The point defect Ta_Zr in monoclinic ordered Hf₀.₅Zr₀.₅O₂ (P2₁, #4) (alloy with an ordered atomic arrangement) was studied in HSE06 hybrid DFT (remark: this method missed its lab check on levels), where its zero phonon line (hole capture at charge 0) equals 4.67 eV, its relaxation energy (hole capture at charge 0) equals 0.89 eV, its mean phonon energy (hole capture at charge 0) equals 78 meV, its lower bound on the Huang Rhys factor (hole capture at charge 0) equals 11.4, its classical barrier to nonradiative capture (hole capture at charge 0) equals 3.99 eV and its emission peak if radiative (hole capture at charge 0) equals 3.78 eV.
the gas-phase dissociative ionization e⁻ + ZnCl(NiPr2) → Zn(NiPr2) + Cl⁺ + 2 e⁻ was studied in r2SCAN-D4//ωB97X-D3(BJ) (remark: not checked against measurements), where its thermochemical threshold energy at 0 K equals 17.67 eV.
Within RPBE//rev-vdW-DF2, the H-transfer step from adsorbed CH₃C(CH₂)NH₂ to the Cu(111) surface, CH₃C(CH₂)NH₂* → CH₂C(CH₂)NH₂* + H* is found to have an activation barrier from the adsorbed reactant of 1.48 eV and an energy of the transition state relative to the gas-phase reactant of 1.54 eV.
the aqueous cleavage of the Si-H bond of Si(GeH3)F2-H (a cluster model of SiGe) by water (3 further explicit waters, in pure water, associative path) was studied in ωB97M-V/SMD//B3LYP-D4 (remark: this method missed its lab check), where its Gibbs energy of the reactant complex relative to the separated reactants (25 °C) equals 19.2 kJ/mol, its Gibbs energy of the first transition state relative to the separated reactants (Si-O forms and 2 H transfers, 25 °C) equals 49.9 kJ/mol, its Gibbs energy of the intermediate relative to the separated reactants (adduct, 25 °C) equals 27.8 kJ/mol, its Gibbs energy of the second transition state relative to the separated reactants (Si-H breaks and H transfer, 25 °C) equals 66.6 kJ/mol and its Gibbs energy of the product complex relative to the separated reactants (25 °C) equals -83.1 kJ/mol.
Within HSE06 ΔSCF on r2SCAN+rVV10 geometries, a C atom (in C4H13N2Si; bonded to 3 H and N; C-N 1.49 Å; one of 3 alike) of reacted SiH(NMe2)3 (split into C4H13N2Si (on Si) and C2H6N (on Si)) on unpassivated silicon (100) in the p(2×2) tilted-dimer structure (adsorption density 0.85 nm⁻²) (remark: not checked against measurements; other products may be lower) is found to have a core-level C 1s binding-energy shift (relative to C bonded to 3 H and N in gaseous SiH(NMe2)3) of 0.34 eV.
the gas-phase dissociative electron attachment e⁻ + SnCl2(NEt2) → SnCl2⁻ + NEt2 was studied in ωB97M-V//ωB97X-D3(BJ) (remark: not checked against measurements), where its thermochemical threshold energy at 0 K equals -0.55 eV.
Within harmonic transition-state theory on r2SCAN+rVV10//rev-vdW-DF2, the conversion of the SiCl₂OC(CH₃)(CHC(CH₃)(O)) adsorbate to acetylacetonate and SiCl₂ adspecies at the Ru/Si-terminated (110) surface of the CsCl-type phase of RuSi (acac: acetylacetonate) (remark: the same calculation in rev-vdW-DF2 missed its lab check on barriers) is found to have a log10 of the forward rate constant in s⁻¹ (200 °C) of -0.2, a log10 of the forward rate constant in s⁻¹ (300 °C) of 2.1, a log10 of the forward rate constant in s⁻¹ (400 °C) of 3.7 and a log10 of the backward rate constant in s⁻¹ (300 °C, per site at unit coverages) of 8.3.
Within r2SCAN meta-GGA, the 12 O atoms (those within 4 Å of the defect) at interstitial H (charge -1; as H on metal; nearest metals In at 1.9 Å, In at 1.9 Å, Ga at 2.8 Å, Ga at 2.8 Å and Zn at 3.2 Å) in amorphous InGaZnO₄ (remark: not checked against measurements; a learned potential made the glass; usually not the lowest form at this charge; includes a lasting rearrangement of the glass; without the cell's charged background, about 0.2 eV higher per unit of positive charge) is found to have a mean initial-state O 1s binding-energy shift (relative to the same atoms without the defect) of -0.16 eV.
Within r2SCAN meta-GGA, Cl at a vacancy trap on the Si sublattice of orthorhombic TiSi₂ (Fddd, #70) (Cl with 5 Ti and 9 Si neighbors, including Si vacancy formation, chemical potentials from gaseous Cl₂ for Cl and the pure element for Si) (remark: not checked against measurements) is found to have a solution energy (without zero-point energy) of 1.02 eV and a solution energy (with zero-point energy) of 1.04 eV.
Within r2SCAN meta-GGA, a Ga atom (bonded to 4 O; 3.32 Å from the defect) at an O vacancy holding one H (charge -1; as H on metal; the missing O was bonded to 1 In, 1 Ga and 1 Zn; nearest metals In at 2.2 Å, In at 2.6 Å, Ga at 3.3 Å, Zn at 3.6 Å and Ga at 3.8 Å) in a-In–Ga–Zn–O with cation ratio In:Ga:Zn = 2:1:1 (remark: not checked against measurements; a learned potential made the glass; it may ionize in a larger cell; metals trap two of the electrons, and in HSE06 such forms are almost never as stable as charge +1; includes a lasting rearrangement of the glass; without the cell's charged background, about 0.2 eV higher per unit of positive charge; with the core hole its sign may differ) is found to have an initial-state Ga 1s binding-energy shift (relative to its element's mean in the defect-free film) of -0.16 eV and an initial-state Ga 1s binding-energy shift (relative to the same atom without the defect) of -0.35 eV.
CH₃C(O)CHCHCHC* + O* -> CH₃C(O)CHCCHC* + OH* on Ru (0001) was studied in rev-vdW-DF2 (remark: this method missed its lab check), where its activation barrier from the separately adsorbed reactants equals 1.56 eV.
An O atom (bonded to 3 In; to 3 In and 1 Ga without the defect; 3.45 Å from the defect) at an O vacancy (charge 0; the missing O was bonded to 3 In and 1 Ga; nearest metals Ga at 1.8 Å, In at 2.0 Å, In at 2.4 Å, In at 2.5 Å and Ga at 3.5 Å) in a-In–Ga–Zn–O with cation ratio In:Ga:Zn = 2:1:2 was studied in r2SCAN meta-GGA (remark: not checked against measurements; a learned potential made the glass; with the core hole its sign may differ), where its initial-state O 1s binding-energy shift (relative to its element's mean in the defect-free film) equals -0.51 eV and its initial-state O 1s binding-energy shift (relative to the same atom without the defect) equals -0.50 eV.